Calculated properties

Formula & Case & Method & Remark & Result \\
\hline
amorphous InGaZnO4 cooled from the melt at 270 K/ps & In atom (bonded to 6 O at 2.13 to 2.34 Å), defect-free, quenched sample 1 & HSE06 on r2SCAN geometries & such values missed their lab check, which had only other elements; a learned potential made the glass; the sign means little, as η is near 1 & ¹¹⁵In NMR quadrupolar coupling parameter C_Q -77 MHz \\
amorphous-phase In2O3 & In atom (bonded to 5 O; 2.47 Å from the defect) at an O vacancy holding one H (charge +1; as H on metal; the missing O was bonded to 3 In; nearest metals In at 2.0 Å, In at 2.2 Å, In at 2.5 Å, In at 3.2 Å and In at 3.7 Å) & LAK on r2SCAN geometries & such values missed their lab check, which had only other elements; a learned potential made the glass & ¹¹⁵In NMR quadrupolar coupling parameter C_Q 377 MHz \\
amorphous In-Ga-O with In:Ga = 1:1 & In atom (bonded to 6 O; 2.71 Å from the defect) at interstitial H (charge -1; as a hydroxyl; nearest metals Ga at 2.3 Å, In at 2.5 Å, In at 2.7 Å, In at 2.7 Å and In at 2.9 Å) & r2SCAN meta-GGA & such values missed their lab check, which had only other elements; a learned potential made the glass; metals trap two of the electrons, and in HSE06 such forms are almost never as stable as charge +1 & ¹¹⁵In NMR quadrupolar coupling parameter C_Q -234 MHz; EFG asymmetry parameter η 0.57 \\
a-In–Ga–Zn–O with cation ratio In:Ga:Zn = 4:1:1 & In atom (with a share of the trapped electrons; neighbours O at 2.04, 2.14, 2.17 and 2.21 Å; nearest metal In at 3.14 Å; 1.96 Å from the defect) at an O vacancy (charge 0; the missing O was bonded to 4 In; nearest metals In at 1.6 Å, In at 2.0 Å, In at 2.2 Å, In at 2.6 Å and Ga at 3.7 Å) & LAK on r2SCAN geometries & such values missed their lab check, which had only other elements; a learned potential made the glass; it may ionize in a larger cell & ¹¹⁵In NMR quadrupolar coupling parameter C_Q -280 MHz; EFG asymmetry parameter η 0.10 \\
amorphous In-Ga-Zn oxide (In:Ga:Zn = 1:1:4) & In atom (bonded to 6 O; 3.47 Å from the defect) at an O vacancy (charge 0; the missing O was bonded to 1 In, 1 Ga and 1 Zn; nearest metals Ga at 1.4 Å, In at 1.8 Å, Zn at 2.5 Å, In at 3.5 Å and In at 3.5 Å) & r2SCAN meta-GGA & such values missed their lab check, which had only other elements; a learned potential made the glass & ¹¹⁵In NMR quadrupolar coupling parameter C_Q 110 MHz; EFG asymmetry parameter η 0.57 \\
a-In–Ga–Zn–O with cation ratio In:Ga:Zn = 10:1:1 & In atom (bonded to 5 O at 2.07 to 2.20 Å), defect-free, quenched sample 2 & r2SCAN with semicore states & such values missed their lab check, which had only other elements; a learned potential made the glass & ¹¹⁵In NMR quadrupolar coupling parameter C_Q -175 MHz \\